Simulation summary

With ωB97X-D3(BJ), we obtain for gaseous W((CH3)3CNH)((CH3)3CN)(N(CH3)2)2(OH) a net dipole moment of 2.30 D.
Calculations on gaseous Pt(cod)F2 (cod: 1,5-cyclooctadiene) with ωB97X-D3(BJ) yield a net dipole moment of 8.44 D.
Calculations on gaseous Pt(CH3)2(NH2)Cp with ωB97X-D3(BJ) yield a net dipole moment of 1.86 D.
With ωB97X-D3(BJ), we obtain for gaseous RuH(SH)(CO)3 a net dipole moment of 1.58 D.
With ωB97X-D3(BJ), we obtain for gaseous Ru(CH3CH2O)F4 a net dipole moment of 3.66 D.
Calculations on gaseous TaH(CO)4 with ωB97X-D3(BJ) yield a net dipole moment of 0.60 D.
Calculations on gaseous SiI2(OCH3)2 with ωB97X-D3(BJ) yield a net dipole moment of 0.13 D.
With ωB97M-V without VV10//ωB97X-D3(BJ), we obtain for gaseous La(NH2)(NMe2)2 (name: amidobis(dimethylamido)lanthanum) a net dipole moment of 0.08 D.